| crystal | symmetry | case | method | remark | substitution energy E_sub [eV] |
|---|---|---|---|---|---|
| HfTa3C4 | Pm-3m | B substituting for C (next to 2 Hf and 4 Ta), 1 in 16 | DFT (r2SCAN) | doubtful | 0.33 |
| 4H-SnS2 | - | Br substituting for S (Br(S)) (site 1 of 2), 1 in every 16 substituted | PBE+D3(BJ) | - | -0.02 |
| C54 TiSi2 | Fddd | Al substituting for Si, under +1% of biaxial strain in the (001) plane, 1 in 24 | DFT (PBE) | - | 0.40 |
| ordered Ge0.75Si0.25 | C2/m | In substituting for Si (In(Si)), +1% (11-20) epitaxial strain, dopant fraction 1/8 | SevenNet-l3i5 (machine-learned potential) | - | 0.60 |
| GeSiC2 | P-4m2 | Ga substituting for Ge, 1 in 8 | DFT (r2SCAN) | - | 1.12 |
| Pb3SSeTe | P3m1 | Bi substituting for Te (Bi(Te)), 1 in every 4 substituted | PET-MAD-S 1.6 (machine-learned potential) | - | 1.50 |
| Si6CGe5 | Pmm2 | Sb substituting for Si (Sb(Si)) (site 2 of 4), 1 in every 12 substituted | WC | doubtful: it includes the strain energy of another functional's geometry | 0.29 |
| Al6AgAuLa2 | Cmm2 | Cd substituting for Al (Cd(Al)) (next to 1 Ag and 4 Al), 1 in every 18 substituted | PET-OMAD-S (machine-learned potential) | - | 0.35 |
| Al2GaInO6 | R3 | Sn substituting for Ga (Sn(Ga)), 1 in every 4 substituted | PET-OMat-S (machine-learned potential) | - | 1.87 |
| NbHfS4 | P-3m1 | Sc substituting for Hf (Sc(Hf)), 1 in every 4 substituted | DFT (PBEsol) | doubtful: it includes the strain energy of another functional's geometry | 0.17 |
| Al10WNb | P312 | Ta substituting for Nb (Ta(Nb)), 1 in every 4 substituted | DFT (PBE) | - | 0.29 |
| zinc-blende InN | - | Ge substituting for N (Ge(N)), 1 in every 16 substituted | DFT (PBE) | - | 2.47 |
| AlHf3N | Cmcm | O substituting for N (O(N)), 1 in every 6 substituted | DFT (PBE) | doubtful: it includes the strain energy of another functional's geometry | -1.14 |
| PdSe2 | Pa-3 | Ag substituting for Pd, 1 in 8 | DFT (PBEsol) | - | 0.74 |
| Au3Cu | Pm-3m | Ni substituting for Cu, 1 in 8 | DFT (PBEsol) | - | 0.42 |
| 2H-SiC | P63mc | As substituting for C, under +1.5% of biaxial strain in the (0001) plane, 1 in 18 | RPBE+D3 | doubtful: it includes the strain energy of another functional's geometry | 3.96 |
| ZrCl4 | P-1 | Br substituting for Cl (Br(Cl)) (1-fold site), 1 in every 24 substituted | rev-vdW-DF2 | doubtful: it relaxed to a cell whose proportions differ from the given one's by over 8% | 0.39 |
| Ga2BiSe4 | P4/nnc | Zn substituting for Ga (site 1 of 2), 1 in 8 | SevenNet-0+D3(BJ) (machine-learned potential) | - | 0.46 |
| SnTaS2 | P63/mmc | I substituting for S (I(S)), 1 in every 16 substituted | SevenNet-l3i5 (machine-learned potential) | - | 1.66 |
| Ti4O5 | I4/m | N substituting for O (N(O)) (5-fold site), 1 in every 20 substituted | SevenNet-0 (machine-learned potential) | - | 1.87 |
| ZnHgSSe | Pmm2 | Cl substituting for Se (Cl(Se)), 1 in every 8 substituted | PET-OMat-S+D3(BJ) (machine-learned potential) | - | -0.59 |
| VMoN2 | P-3m1 | P substituting for N, 1 in 18 | DFT (PBEsol) | - | 2.88 |
| Sn5Li2 | P4/mbm | In substituting for Li (In(Li)), 1 in every 8 substituted | PET-MAD-S 1.6 (machine-learned potential) | - | 1.20 |
| chalcopyrite AlAgSe2 | I-42d | Zn substituting for Al (Zn(Al)), 1 in every 8 substituted | MACE-MPA-0 (machine-learned potential) | - | 0.81 |
| GaIn2As2Sb | P3m1 | Te substituting for As (Te(As)) (next to 4 In), 1 in every 8 substituted | SevenNet-0 (machine-learned potential) | - | 0.03 |
| FeLiP | P4/nmm | Mo substituting for Fe (Mo(Fe)), 1 in every 8 substituted | DFT (PBE) | doubtful: it includes the strain energy of another functional's geometry | 1.14 |
| ordered InP0.5Sb0.5 | R3m | Ge substituting for In (Ge(In)) (next to 3 P and 1 Sb), 1 in every 14 substituted | DFT (PBE) | - | 1.15 |
| SnHfS4 | Imma | Sb substituting for S (Sb(S)) (next to 1 Hf and 2 Sn), 1 in every 16 substituted | PW91 | doubtful: it includes the strain energy of another functional's geometry | 0.99 |
| AlCo | P4/mmm | Ge substituting for Al (Ge(Al)), -0.5% (001) epitaxial strain, dopant fraction 1/16 | PET-OMat-S (machine-learned potential) | - | 0.95 |
| ordered Cd0.5Hg0.5S | P-4m2 | Zn substituting for Cd (Zn(Cd)), 1 in every 8 substituted | SevenNet-l3i5+D3(BJ) (machine-learned potential) | - | -0.31 |
| Zn2SrP2 | P-3m1 | As substituting for P (As(P)), 1 in every 12 substituted | PET-OMat-S (machine-learned potential) | - | 0.14 |
| MoN | P63/mmc | Bi substituting for Mo (Bi(Mo)) (site 1 of 2), 1 in every 16 substituted | LAK | doubtful: it includes the strain energy of another functional's geometry | 6.47 |